Simulation summary

Calculations on an In atom (neighbours O at 2.07, 2.13, 2.14, 2.16 and 2.31 Å; nearest metal Zn at 3.04 Å; 4.37 Å from the defect) at an O vacancy (charge +1; the missing O was bonded to 3 Zn; nearest metals Zn at 1.7 Å, Zn at 1.8 Å, Zn at 2.1 Å, Zn at 2.9 Å and Zn at 3.2 Å) in amorphous InZnO_x (In/Zn = 1/2) with r2SCAN (remark: a learned potential made the glass; it may ionize in a larger cell; this form is never the stable one in HSE06) yield a net s spin on the atom (in its PAW sphere) of 0.003 electrons, a net p spin on the atom (in its PAW sphere) of 0.001 electrons and a net d spin on the atom (in its PAW sphere) of 0.000 electrons. With rev-vdW-DF2, we obtain for As substituting for S in free-standing monolayer 1T-ZrS$_{2}$ (remark: such values missed their lab check) a transition level above valence band (+2/+1) of 0.13 eV, a transition level below conduction band (+2/+1) of 1.00 eV, a transition level relative to the vacuum level (+2/+1) of -6.46 eV, a transition level above valence band (+1/-1) of 0.44 eV, a transition level below conduction band (+1/-1) of 0.69 eV and a transition level relative to the vacuum level (+1/-1) of -6.15 eV. Calculations on the reaction Ru(dmpd)2* + O* → Ru(CH3C(CH)CHC(CH2)CH3)(dmpd)* + OH* on Ru(0001) (dmpd: 2,4-dimethylpentadienyl) with harmonic transition-state theory on r2SCAN+rVV10//rev-vdW-DF2 (remark: the same calculation in rev-vdW-DF2 missed its lab check on barriers; a lower path, on which other bonds change too, may exist) yield a log10 of the forward rate constant in s⁻¹ (200 °C, per site at unit coverages) of 1.8, a log10 of the forward rate constant in s⁻¹ (300 °C, per site at unit coverages) of 3.8, a log10 of the forward rate constant in s⁻¹ (400 °C, per site at unit coverages) of 5.3 and a log10 of the backward rate constant in s⁻¹ (300 °C, per site at unit coverages) of -22.1. With RPBE, we obtain for antimony impurity at the CSL Σ5 (310)[001] symmetric tilt boundary in fcc copper (solute concentration at the boundary of 1 atom/0.81 nm²) (remark: the same calculation in r2SCAN missed its lab check) a segregation energy from a substitutional site in bulk Cu (negative if bound) (most stable site) of -0.83 eV.